First-principles data

Compound  Space group  Method  C11 [GPa]  C12 [GPa]  C13 [GPa]  C22 [GPa]  C23 [GPa]  C33 [GPa]
monoclinic RbScCr2O8  C2/m  r2SCAN  30.1  20.1  9.9  99.9  23.5  40.4